Computed values

* gaseous HfH(NMe2)2, name: bis(dimethylamido)hydridohafnium: binary-encounter-Bethe (BEB) theory on Hartree-Fock orbitals with an ωB97M-V threshold (remark: not checked against measurements; Hartree-Fock's electronic state may differ from DFT's) total electron-impact ionization cross section at 50 eV 19.8 Å², total electron-impact ionization cross section at 70 eV 20.8 Å², total electron-impact ionization cross section at 100 eV 20.1 Å², total electron-impact ionization cross section at 200 eV 15.9 Å², total electron-impact ionization cross section at 500 eV 9.27 Å², total electron-impact ionization cross section at 1000 eV 5.61 Å²
* gaseous TaCl, name: tantalum monochloride: binary-encounter-Bethe (BEB) theory on Hartree-Fock orbitals with an ωB97M-V threshold (remark: not checked against measurements; its ionization threshold is unsure; Hartree-Fock's electronic state may differ from DFT's; a ground state's spin is unsure) total electron-impact ionization cross section at 50 eV 8.54 Å², total electron-impact ionization cross section at 70 eV 8.57 Å², total electron-impact ionization cross section at 100 eV 8.02 Å², total electron-impact ionization cross section at 200 eV 6.09 Å², total electron-impact ionization cross section at 500 eV 3.48 Å², total electron-impact ionization cross section at 1000 eV 2.08 Å²
* gaseous TaMeCl3, name: trichloro(methyl)tantalum: binary-encounter-Bethe (BEB) theory on Hartree-Fock orbitals with an ωB97M-V threshold (remark: not checked against measurements; Hartree-Fock's electronic state may differ from DFT's) total electron-impact ionization cross section at 50 eV 15.3 Å², total electron-impact ionization cross section at 70 eV 16.1 Å², total electron-impact ionization cross section at 100 eV 15.5 Å², total electron-impact ionization cross section at 200 eV 12.2 Å², total electron-impact ionization cross section at 500 eV 7.05 Å², total electron-impact ionization cross section at 1000 eV 4.25 Å²
* gaseous SiCpMe2, name: (cyclopentadienyl)dimethylsilicon: binary-encounter-Bethe (BEB) theory on Hartree-Fock orbitals with an ωB97M-V threshold (remark: not checked against measurements) total electron-impact ionization cross section at 50 eV 19.5 Å², total electron-impact ionization cross section at 70 eV 20.3 Å², total electron-impact ionization cross section at 100 eV 19.5 Å², total electron-impact ionization cross section at 200 eV 15.2 Å², total electron-impact ionization cross section at 500 eV 8.77 Å², total electron-impact ionization cross section at 1000 eV 5.28 Å²